First-principles data

## In-Ga-Zn oxide (amorphous, 1:2:1 metal atomic ratio), O atom (bonded to 1 In and 2 Ga at 1.83 to 2.32 Å), no defects, quench #4
r2SCAN with semicore states results
remark: such values missed their lab check; a learned potential made the glass
electric quadrupole coupling constant C_Q of the O-17 nucleus: 6.39 MHz

## S + Sb system (two neutral atoms in free space), pair energy minus the sum of the isolated-atom energies, lowest state found
scalar-relativistic LDA results
remark: not checked against measurements
potential energy of interaction with the atoms 0.25 Å apart: 8576.3 eV
potential energy of interaction with the atoms 0.3 Å apart: 5723.8 eV
potential energy of interaction with the atoms 0.35 Å apart: 3923.5 eV
potential energy of interaction with the atoms 0.4 Å apart: 2751.2 eV
potential energy of interaction with the atoms 0.45 Å apart: 1990.8 eV
potential energy of interaction with the atoms 0.5 Å apart: 1482.6 eV